First-principles data

[PBEsol] tantalum (Ta) (Im-3m), randomly placed P atoms on Ta sites, defect-to-lattice-site ratio 3.0:100: shortest P–P distance = 3.43 angstrom, shortest P–Ta distance = 2.48 angstrom, shortest Ta–Ta distance = 2.68 angstrom